Formula	Symmetry	Case	experimental value	Functional	Remark	Result
TaNb2Bi3	I41md	-	-	DFT (PBEsol)	without LO-TO splitting	highest zone-center phonon frequency 215 cm⁻¹
Ge3O4	P2_1/c, #14	+1.5% [001] uniaxial strain	-	r²SCAN+rVV10	without LO-TO splitting	highest zone-center phonon frequency 788 cm⁻¹
Al2Mg6Sr	P4/mmm, #123	-	-	PET-OMat-S (machine-learned potential)	-	volume 24.5 Å³ per atom
GaSnAgF6	P3, #143	biaxially strained by +3% in the (0001) plane	-	DFT-LDA	-	computed smallest direct gap 3.511 eV
Li2S	Pnma, #62	biaxially strained by -0.5% in the (100) plane	-	r2SCAN meta-GGA	-	energy relative to the unstrained cell 0.228 meV/atom; mean in-plane stress, positive in tension -0.518 GPa
AgPt4Ca	F-43m, #216	-	-	DFT (PBEsol)	-	density of states within about 0.2 eV of the Fermi level 0.576 states/eV per atom; shear modulus (Hill average) 74.48 GPa; Young's modulus (Hill average) 195.3 GPa; elastic constant C11 248.4 GPa; elastic constant C12 134.5 GPa; elastic constant C44 89.13 GPa
CuRhScSi	F-43m, #216	-	-	OFR2	-	density of states within about 0.2 eV of the Fermi level 0.512 states/eV per atom; mean Fermi velocity 4.439 10⁵ m/s
ordered CuS0.5Te0.5	I-42d, #122	-	-	r2SCAN meta-GGA	-	formation energy -0.18 eV per atom
Al5P3BiSb	R3m, #160	+3.6% shear, axes [1-100] and [0001]	-	HSE06 hybrid DFT	doubtful	computed smallest direct gap 0.556 eV
AlAgMg2Se4	I-42m, #121	(001) biaxial strain, ε∥ = +2.4%, ε⊥ = 0	-	DFT (PBEsol)	-	static dielectric constant 8.6
ordered Cd0.5Zn0.5PbSb2	I-4, #82	-	-	DFT-LDA	-	density of states within about 0.2 eV of the Fermi level 0.092 states/eV per atom
Zn2HgS2Se	Imm2, #44	-	-	DFT-LDA	doubtful: it includes the strain energy of another functional's geometry	formation energy -0.54 eV per atom
LiCdPTe4	I-4	-	-	PET-OMat-S (machine-learned potential)	-	lowest optical phonon at the zone centre (negative if imaginary) 18.63 cm⁻¹
Cu3Au	Pmm2, #25	-	Cu3Au (phase not stated): band gap 0 eV (metallic, no gap)	HSE06 hybrid DFT	-	computed band gap 0.00 eV
PdPtMgSi	Pmmm, #47	lattice parameters set to MgPtPdGe values	-	HSE12s+SOC	-	computed band gap 0.00 eV
AlB3P2Sb2	Cmm2	-	-	HSE06 hybrid DFT	-	lowest optical phonon at the zone centre (negative if imaginary) 111.6 cm⁻¹